formula	system	theory	remark	result
cerium-doped ZrO<sub>2</sub> in the polar Pca2_1 phase, Ce on 12.5% of cation sites	unstressed, one Zr<sub>28</sub>Ce<sub>4</sub>O<sub>64</sub> SQS, uniform polarization inversion, SA-type oxygen displacement across the cation planes, Pbcm structure on the path	PBEsol	not checked against measurements	polarization switching barrier 135.1 meV per formula unit; energy offset of the reversed-polarization state from the starting state, without dopant migration -0.2 meV per formula unit; P<sub>sp</sub> (half the switching charge along c) 71.0 μC/cm²
Zn and Zr co-doped wurtzite AlN (4.17% and 4.17% of cation sites, respectively)	zero external stress, single Al<sub>44</sub>Zn<sub>2</sub>Zr<sub>2</sub>N<sub>48</sub> SQS cell, concerted ferroelectric switching via layered hexagonal geometry	PBEsol	not checked against measurements	polarization switching barrier 175.6 meV per formula unit; energy offset of the reversed-polarization state from the starting state, without dopant migration 2.7 meV per formula unit; P<sub>sp</sub> (half the switching charge along c) 130.0 μC/cm²
Ca and Si co-doped wurtzite AlN (8.33% and 8.33% of cation sites, respectively)	(0001) thin film, in-plane biaxial strain +1%, one Al<sub>40</sub>Ca<sub>4</sub>Si<sub>4</sub>N<sub>48</sub> quasirandom supercell, homogeneous ferroelectric switching along the path through the planar h-BN-like configuration	HSE06 on r²SCAN+rVV10 geometries	not checked against measurements	polarization switching barrier 389.1 meV per formula unit
wurtzite Ga<sub>0.75</sub>Sc<sub>0.25</sub>N alloyed with Lu at 12.5% of the cation sites	zero external stress, single Ga<sub>30</sub>Sc<sub>12</sub>Lu<sub>6</sub>N<sub>48</sub> SQS cell, concerted ferroelectric switching via layered hexagonal geometry	HSE06 on r²SCAN+rVV10 geometries	not checked against measurements	polarization switching barrier 189.7 meV per formula unit
wurtzite GaN alloyed with Gd at 50% of the cation sites	zero stress, single Ga<sub>24</sub>Gd<sub>24</sub>N<sub>48</sub> SQS, lowest-energy unconstrained switching path found, 48 f.u. reversed	r²SCAN+rVV10	not checked against measurements	polarization switching barrier 42.9 meV per formula unit
wurtzite GaN alloyed with Y at 41.7% of the cation sites	zero external stress, single Ga<sub>28</sub>Y<sub>20</sub>N<sub>48</sub> SQS cell, concerted ferroelectric switching via layered hexagonal geometry	LDA	not checked against measurements	polarization switching barrier 165.8 meV per formula unit; energy offset of the reversed-polarization state from the starting state, without dopant migration -10.0 meV per formula unit
Y,Ta-codoped polar orthorhombic HfO<sub>2</sub> (Pca2₁) with 12.5% Y and 12.5% Ta on the cation sites	zero stress, single Hf<sub>24</sub>Y<sub>4</sub>Ta<sub>4</sub>O<sub>64</sub> SQS, lowest-energy unconstrained switching path found, 32 f.u. reversed	PBEsol	not checked against measurements	polarization switching barrier 40.1 meV per formula unit
wurtzite GaN alloyed with Y at 33.3% of the cation sites	(0001) film, biaxial strain ε = +2%, one Ga<sub>32</sub>Y<sub>16</sub>N<sub>48</sub> quasirandom cell, lowest-lying unconstrained +P to −P path found, 48 f.u.	PBEsol	not checked against measurements	polarization switching barrier 48.1 meV per formula unit
defective WZ ZnO with an uncompensated vacancy fraction of 4.17% on the O sublattice	stress-free Zn<sub>48</sub>O<sub>46</sub> supercell, lowest-barrier unconstrained polarization reversal pathway found in 48 f.u.	r²SCAN+rVV10	not checked against measurements	polarization switching barrier 62.2 meV per formula unit
wurtzite AlN alloyed with Gd at 16.7% of the cation sites	(0001) film, biaxial strain ε = -1%, one Al<sub>40</sub>Gd<sub>8</sub>N<sub>48</sub> quasirandom cell, lowest-lying unconstrained +P to −P path found, 48 f.u.	r2SCAN	not checked against measurements	polarization switching barrier 61.0 meV per formula unit
Mg and Hf co-doped wurtzite AlN (8.33% and 8.33% of cation sites, respectively)	zero stress, single Al<sub>40</sub>Mg<sub>4</sub>Hf<sub>4</sub>N<sub>48</sub> SQS, lowest-energy unconstrained switching path found, 48 f.u. reversed	LDA	not checked against measurements	polarization switching barrier 83.8 meV per formula unit
La,Nb-codoped polar orthorhombic HfO<sub>2</sub> (Pca2₁) with 3.12% La and 3.12% Nb on the cation sites	fully relaxed at zero stress, one Hf<sub>30</sub>LaNbO<sub>64</sub> special quasirandom structure, uniform switching path that exchanges the polar and spacer layers	PBEsol	not checked against measurements; another path to the same state is lower	polarization switching barrier 77.5 meV per formula unit